* ordered Hg0.5Zn0.5Te in No. 156, neutral O at an interstitial site, relative to the pure elements, supercell of 36 atoms: SevenNet-0 (machine-learned potential) E_f -0.5 eV